{"formula": "HfZrS2Se2", "sg": "C2", "case": "C2 configuration, 50% heteroatomic pairs", "xc": "HSE06@PBE", "computed band gap [eV]": 2.80}
{"formula": "MgCdZnO3", "sg": "P2_1", "xc": "PBEsol", "remark": "doubtful: it relaxed to a cell whose proportions differ from the given one's by over 8%", "incompressibility [GPa]": 117}
{"formula": "HfZrVO6", "sg": "P3m1", "xc": "PBE", "remark": "doubtful: it includes the strain energy of another functional's geometry", "E_f [eV per atom]": -2.87}
{"formula": "Ta2AsP", "sg": "Imm2", "xc": "PBEsol", "mean atomic volume [A^3/atom]": 16.3}
{"formula": "cubic BAs", "sg": "F-43m", "case": "+1.12% shear strain between [110] and [001]", "xc": "GFN1-xTB (tight binding)", "remark": "doubtful", "electron effective mass [m_0]": 0.35}
{"formula": "CsRbHfCl6", "sg": "F-43m", "xc": "r2SCAN", "remark": "doubtful: it includes the strain energy of another functional's geometry", "E_f [eV per atom]": -2.31}
{"formula": "TiTaWVC2", "sg": "Pm", "case": "[100] axis strained uniaxially by +1.5%", "xc": "r2SCAN", "average DOS within approximately ±0.4 eV of the Fermi level [states/eV per atom]": 0.409, "strain energy per atom [meV per atom]": 3.292, "tension-positive uniaxial stress [GPa]": 5.743}
{"formula": "NiCuZn2", "sg": "Pmmm", "case": "+1.2% biaxial strain in the (010) plane", "xc": "PBE", "mean atomic volume [A^3/atom]": 12.6}
{"formula": "Si2N2O", "sg": "Cmc21", "case": "+0.5% uniaxial strain along [001]", "xc": "PBEsol+D3", "computed min. direct gap [eV]": 4.821}
{"formula": "MoPtTe4", "sg": "P-6m2", "xc": "LDA", "average DOS within approximately ±0.2 eV of the Fermi level [states/eV per atom]": 0.395}
{"formula": "YScInN3", "sg": "I4mm", "xc": "PBE", "remark": "without LO-TO splitting", "maximum zone-center phonon frequency (no LO-TO splitting) [cm⁻¹]": 561}
{"formula": "Mo4AlSe8", "sg": "F-43m", "xc": "PBE", "remark": "doubtful: it includes the strain energy of another functional's geometry", "E_f [eV per atom]": -0.60}
{"formula": "ordered Ta0.5Nb0.5W", "sg": "C2/c", "xc": "WC", "remark": "doubtful: it includes the strain energy of another functional's geometry", "energy per atom referenced to the C2/m-ordered phase with 44% unlike pairs [meV per atom]": -0.788}
{"formula": "KNi2Se2", "sg": "I4/mmm", "case": "ε_biax = +1.6% in the (001) plane", "xc": "PBEsol", "average DOS within approximately ±0.2 eV of the Fermi level [states/eV per atom]": 1.046, "strain energy per atom [meV per atom]": 1.975, "⟨σ∥⟩ (tension positive) [GPa]": 1.006}
{"formula": "Ba2SrTi3O9", "sg": "P-3m1", "case": "[11-20] axis strained uniaxially by -1%", "xc": "PBE", "mean atomic volume [A^3/atom]": 12.8}
{"formula": "ordered WSi0.5Ge1.5", "sg": "Amm2", "xc": "PBE+SOC", "average DOS within approximately ±0.2 eV of the Fermi level [states/eV per atom]": 0.235}
{"formula": "MnPdGe4", "sg": "I4/mcm", "xc": "PBE", "mean atomic volume [A^3/atom]": 16.7}
{"formula": "MnCuCo2Pt2Ni2", "sg": "P4/mmm", "xc": "MACE-MPA-0 (machine-learned potential)", "G_Hill [GPa]": 84.49, "polycrystalline Young's modulus (Hill) [GPa]": 219.7, "C11 [GPa]": 261.3, "C12 [GPa]": 158.4, "C13 [GPa]": 145.2, "C33 [GPa]": 232.6}
{"formula": "ordered In0.5Ga0.5Te", "sg": "I222", "case": "ε_biax = +1.6% in the (001) plane", "xc": "MACE-MPA-0 (machine-learned potential)", "strain energy per atom [meV per atom]": 2.301, "⟨σ∥⟩ (tension positive) [GPa]": 0.732}
{"formula": "BiSbSe2Te", "case": "isolated sheet, in-plane strain: +1%, biaxial", "xc": "r2SCAN", "strain energy per atom [meV per atom]": 1.607, "mean in-plane 2D stress (positive = tensile) [N/m]": 0.832}
{"formula": "3R-MoSSe", "sg": "R3m", "xc": "PBE+D3(BJ)", "mean atomic volume [A^3/atom]": 18.4}
{"formula": "ordered Ge0.5Si0.5O2", "sg": "P2_1/c", "case": "[001] axis strained uniaxially by -1.5%", "xc": "PBEsol", "unit cell dimension a [angstrom]": 5.096, "b lattice parameter [angstrom]": 4.352, "unit-cell parameter c [angstrom]": 5.041, "ρ_calc [g/cc]": 5.327, "average distance from each atom to its closest neighbor [angstrom]": 1.786, "shortest center-to-vertex distance in the Si coordination polyhedron [angstrom]": 1.764}
{"formula": "MoCrAs4", "sg": "P2", "xc": "PET-OMat-S (machine-learned potential)", "G_Hill [GPa]": 60.34, "polycrystalline Young's modulus (Hill) [GPa]": 154.1, "highest Γ-point phonon frequency of the simulation cell [cm⁻¹]": 296.9, "Voigt-Reuss-Hill Poisson ratio ν_VRH": 0.277, "longitudinal sound speed in the polycrystalline material [km/s]": 5.382, "transverse sound velocity vt of the polycrystalline aggregate [km/s]": 2.989}
{"formula": "SnGeSi4N8", "sg": "Pm", "case": "+1% biaxial strain in the (001) plane", "xc": "PBE", "distance from germanium to the furthest atom in its first coordination sphere [angstrom]": 1.910, "out-of-plane strain normal to (001) [%]": -0.721}